Computed values

formula, system, theory, remark, result
In–O bond cleavage in InF2(H2O)-OIn(OH)2(H2O) (a cluster model of In2O3) by HCl in aqueous solution, "extra explicit H2O: 3, etchant: 1 mol/L, preassociated, pathway: metal binds incoming ligand first", PBE0-D3(BJ)/SMD//B3LYP-D4, "this method missed its lab check; includes the metal's uptake of water; the metal may hold too few waters; forms with a further bridge, which can be much lower, were left out", "Gibbs energy of the first transition state relative to the separated reactants (In-Cl forms, 25 °C) -63.8 kJ/mol; Gibbs energy of the intermediate relative to the separated reactants (with the bond whole and a new group other than water on the metal, 25 °C) -108.0 kJ/mol; Gibbs energy of the second transition state relative to the separated reactants (In-O breaks, 25 °C) -76.4 kJ/mol; Gibbs energy of the product complex relative to the separated reactants (25 °C) -90.3 kJ/mol"
the aqueous cleavage of the Si-Si bond of SiF3-SiH2PH2 (a cluster model of phosphorus-doped silicon) by HF2⁻, "3 further explicit waters, etchant at 1 mol/L, associative path", ωB97M-V/C-PCM//B3LYP-D4, "this method missed its lab check; no saddle was found, so a constrained structure stands in for it", "Gibbs energy of the first transition state relative to the separated reactants (Si-F forms, 25 °C) 34.4 kJ/mol"
Si-O bond breaking by OH⁻(aq) in SiO2 modeled as a SiF3-OSiH3 cluster, "plus 6 explicit H2O, etchant conc. 1 M, proceeding associatively", PBE0-D3(BJ)/SMD//B3LYP-D4, "this method missed its lab check; no saddle was found, so a constrained structure stands in for it", "Gibbs energy of the first transition state relative to the separated reactants (Si-O forms and H transfer, 25 °C) 32.7 kJ/mol"
oxidation by aqueous H2O2 of the Si–H bond in SiGe modeled as a Si(GeH3)(SiH3)2–H cluster, "3 more waters included explicitly, 1 mol dm⁻³ etchant, oxidation proceeds stepwise", r2SCAN-D4/SMD//B3LYP-D4, "this method missed its lab check; in ωB97M-V/SMD it lies below a neighboring minimum, so is no barrier from that side", "Gibbs energy of the first transition state relative to the separated reactants (Si-O forms and 2 H transfers, 25 °C) 85.7 kJ/mol"
aqueous-phase Si–H scission of SiF3-H by the NH2O⁻ ion, "plus 3 explicit H2O, etchant conc. 1 M, proceeding associatively", PBE0-D3(BJ)/SMD//B3LYP-D4, "this method missed its lab check; no saddle was found, so a constrained structure stands in for it", "Gibbs energy of the first transition state relative to the separated reactants (Si-O forms, 25 °C) 40.4 kJ/mol"
the aqueous cleavage of the Ge-O bond of Ge(OH)F2-OSiH3 (a cluster model of SiGe's oxide) by water, "3 further explicit waters, in pure water, associative path", PBE0-D3(BJ)/SMD//B3LYP-D4, "this method missed its lab check; no saddle was found, so a constrained structure stands in for it; in ωB97M-V/SMD it lies below a neighboring minimum, so is no barrier from that side", "Gibbs energy of the first transition state relative to the separated reactants (Ge-O forms, 25 °C) 15.1 kJ/mol"
the aqueous cleavage of the Sn-O bond of Sn(OH)F2-OSn(OH)3 (a cluster model of SnO2) by HF with H3O⁺, "3 further explicit waters, etchant at 1 mol/L, its parts already together, a path on which the metal first binds the new group", r2SCAN-D4/SMD//B3LYP-D4, "this method missed its lab check; the vibrations don't confirm a saddle; includes the metal's uptake of water; the metal may hold too few waters; forms with a further bridge, which can be much lower, were left out", "Gibbs energy of the first transition state relative to the separated reactants (Sn-F forms and H transfer, 25 °C) -110.5 kJ/mol"
Si–N bond scission by H3PO4 in water for the SiH3–NHSiH3 cluster model of H-rich SiN_x or polysilazane, "plus 3 explicit H2O, etchant conc. 1 M, proceeding associatively", r2SCAN-D4/SMD//B3LYP-D4, "this method missed its lab check; no saddle was found, so a constrained structure stands in for it", "Gibbs energy of the first transition state relative to the separated reactants (Si-O forms, 25 °C) 52.7 kJ/mol"
the aqueous cleavage of the Ga-N bond of Ga(OH)2(H2O)-NHGa(OH)2(H2O) (a cluster model of GaN) by HF, "3 further explicit waters, etchant at 1 mol/L, a path on which the metal first binds the new group", ωB97M-V/SMD//B3LYP-D4, "this method missed its lab check; includes the metal's uptake of water; the metal may hold too few waters; forms with a further bridge, which can be much lower, were left out", "Gibbs energy of the first transition state relative to the separated reactants (Ga-F forms, 25 °C) -2.2 kJ/mol"
wet-chemical oxidation of the Si-H bond in SiH2(OH)-H with an aqueous H2O2 solution, "3 more waters included explicitly, 1 mol dm⁻³ etchant, oxidation proceeds stepwise", ωB97M-V/C-PCM//B3LYP-D4, "this method missed its lab check; in ωB97M-V/SMD it lies below a neighboring minimum, so is no barrier from that side", "Gibbs energy of the first transition state relative to the separated reactants (Si-O forms and 2 H transfers, 25 °C) 80.4 kJ/mol"
"the aqueous cleavage of the Si-C bond of SiF3-CH2Cl (a cluster model of a low-k film, as made or after a plasma) by HF2⁻", "3 further explicit waters, etchant at 1 mol/L, associative path", PBE0-D3(BJ)/SMD//B3LYP-D4, "this method missed its lab check; no saddle was found, so a constrained structure stands in for it", "Gibbs energy of the first transition state relative to the separated reactants (Si-F forms, 25 °C) 31.3 kJ/mol"
"aqueous oxidation of the SiF-Si back bond at a corner site of an H-capped Si10 cluster modelling silicon (111), by H2O2 with HCl", "microsolvated by 3 additional waters, 1 M etchant with its components preassociated, oxidation via a stepwise route", r2SCAN-D4/SMD//B3LYP-D4, "this method missed its lab check; in ωB97M-V/SMD it lies below a neighboring minimum, so is no barrier from that side", "Gibbs energy of the first transition state relative to the separated reactants (Si-O forms and H transfer, 25 °C) 78.3 kJ/mol"
aqueous cleavage of the Si-N bond of Si(OSiH3)3-NHSiH3 (a cluster model of silicon oxynitride) by HO2⁻ (keeping its O-O bond), "plus 3 explicit H2O, etchant conc. 1 M, proceeding associatively", LC-ωPBE-D3(BJ)/SMD//B3LYP-D4, this method missed its lab check, "Gibbs energy of the first transition state relative to the separated reactants (Si-O forms, 25 °C) 33.7 kJ/mol; Gibbs energy of the first intermediate relative to the separated reactants (adduct, 25 °C) 5.4 kJ/mol; Gibbs energy of the second intermediate relative to the separated reactants (adduct, 25 °C) 29.6 kJ/mol; Gibbs energy of the product complex relative to the separated reactants (25 °C) -8.1 kJ/mol"
HF attack on the germanium model cluster Ge(GeH3)(OH)F-GeH3 with Ge–Ge bond rupture in aqueous solution, "plus 3 explicit H2O, etchant conc. 1 M, proceeding associatively", ωB97M-V/SMD//B3LYP-D4, "this method missed its lab check; in ωB97M-V/SMD it lies below a neighboring minimum, so is no barrier from that side", "Gibbs energy of the first transition state relative to the separated reactants (Ge-F forms and H transfer, 25 °C) 29.6 kJ/mol; Gibbs energy of the third transition state relative to the separated reactants (H transfer, 25 °C) 124.3 kJ/mol"
the aqueous cleavage of the Si-O bond of Si(CH3)2(OH)-OSiH3 (a cluster model of a low-k organosilicate) by H2PO4⁻, "3 further explicit waters, etchant at 1 mol/L, associative path", LC-ωPBE-D3(BJ)/SMD//B3LYP-D4, "this method missed its lab check; in ωB97M-V/SMD it lies below a neighboring minimum, so is no barrier from that side", "Gibbs energy of the first transition state relative to the separated reactants (Si-O forms and H transfer, 25 °C) 86.2 kJ/mol"
the aqueous cleavage of the Si-H bond of SiH(SiH3)(OH)-H (a cluster model of silicon) by F⁻, "3 further explicit waters, etchant at 1 mol/L, associative path", DLPNO-CCSD(T)/CBS//B3LYP-D4 plus ωB97M-V/SMD solvation, "this method missed its lab check; no saddle was found, so a constrained structure stands in for it", "Gibbs energy of the first transition state relative to the separated reactants (Si-F forms, 25 °C) 52.1 kJ/mol"
aqueous Hf–O cleavage reaction between NH2OH (reacting at its O site) and Hf(OH)3-OHf(OH)3 (a molecular model of HfO2), "3 additional explicit water molecules, 1 M etchant, pathway in which the metal first binds the incoming group", ωB97M-V/SMD//B3LYP-D4, "this method missed its lab check; includes the metal's uptake of water; the metal may hold too few waters; forms with a further bridge, which can be much lower, were left out", "Gibbs energy of the first transition state relative to the separated reactants (Hf-O forms, 25 °C) -69.3 kJ/mol; Gibbs energy of the intermediate relative to the separated reactants (with the bond whole and a new group other than water on the metal, 25 °C) -120.6 kJ/mol; Gibbs energy of the second transition state relative to the separated reactants (Hf-O breaks, 25 °C) -64.0 kJ/mol; Gibbs energy of the product complex relative to the separated reactants (25 °C) -85.3 kJ/mol"
Ge–H bond scission by NH2O⁻(aq) in the SiGe model cluster GeH2(SiH3)–H, "plus 3 explicit H2O, etchant conc. 1 M, proceeding associatively", LC-ωPBE-D3(BJ)/SMD//B3LYP-D4, "this method missed its lab check; in ωB97M-V/SMD it lies below a neighboring minimum, so is no barrier from that side", "Gibbs energy of the first transition state relative to the separated reactants (Ge-O forms, 25 °C) 81.4 kJ/mol"
the aqueous cleavage of the Ge-Ge bond of Ge(GeH3)2F-GeH3 (a cluster model of germanium) by OH⁻, "3 further explicit waters, etchant at 1 mol/L, associative path", PBE0-D3(BJ)/SMD//B3LYP-D4, "this method missed its lab check; no saddle was found, so a constrained structure stands in for it", "Gibbs energy of the first transition state relative to the separated reactants (Ge-O forms, 25 °C) 31.5 kJ/mol; Gibbs energy of the second transition state relative to the separated reactants (Ge-Ge breaks, 25 °C) 78.5 kJ/mol"
the aqueous cleavage of the Sn-O bond of SnF3-OSn(OH)3 (a cluster model of SnO2) by H3PO4, "3 further explicit waters, etchant at 1 mol/L, a path on which the metal first binds the new group", ωB97M-V/SMD//B3LYP-D4, "this method missed its lab check; no saddle was found, so a constrained structure stands in for it; includes the metal's uptake of water; the metal may hold too few waters; forms with a further bridge, which can be much lower, were left out", "Gibbs energy of the first transition state relative to the separated reactants (Sn-O forms, 25 °C) -119.7 kJ/mol; Gibbs energy of the second transition state relative to the separated reactants (Sn-O breaks, 25 °C) -114.1 kJ/mol"
H3O⁺-promoted hydrolysis of the Ge–O bond of the SiGe oxide model cluster GeF3-OSiH3 in water, "plus 3 explicit H2O, etchant conc. 1 M, proceeding associatively", LC-ωPBE-D3(BJ)/SMD//B3LYP-D4, "this method missed its lab check; no saddle was found, so a constrained structure stands in for it", "Gibbs energy of the first transition state relative to the separated reactants (Ge-O forms and H transfer, 25 °C) 39.0 kJ/mol"
aqueous cleavage of the Si-P bond of SiF3-PH2 (a cluster model of phosphorus-doped silicon) by F⁻, "plus 3 explicit H2O, etchant conc. 1 M, proceeding associatively", DLPNO-CCSD(T)/CBS//B3LYP-D4 plus ωB97M-V/SMD solvation, "this method missed its lab check; no saddle was found, so a constrained structure stands in for it; in ωB97M-V/SMD it lies below a neighboring minimum, so is no barrier from that side", "Gibbs energy of the first transition state relative to the separated reactants (Si-F forms, 25 °C) 36.4 kJ/mol"
aqueous oxidation of the Si-Si bond of SiH(SiH3)F-SiH3 (a silicon cluster model) by H2O2 with F⁻, "microsolvated by 3 additional waters, 1 M etchant with its components preassociated, oxidation via a stepwise route", LC-ωPBE-D3(BJ)/SMD//B3LYP-D4, "this method missed its lab check; no saddle was found, so a constrained structure stands in for it", "Gibbs energy of the first transition state relative to the separated reactants (Si-O forms and H transfer, 25 °C) 39.2 kJ/mol"
"Zr(OH)3-OZr(OH)3 + H2C2O4 Zr-O bond-cleavage step in water, on a cluster model of ZrO2", "3 additional explicit water molecules, 1 M etchant, pathway in which the metal first binds the incoming group", ωB97M-V/C-PCM//B3LYP-D4, "this method missed its lab check; in ωB97M-V/SMD it lies below a neighboring minimum, so is no barrier from that side; includes the metal's uptake of water; the metal may hold too few waters; forms with a further bridge, which can be much lower, were left out", "Gibbs energy of the first transition state relative to the separated reactants (Zr-O forms, 25 °C) -110.5 kJ/mol"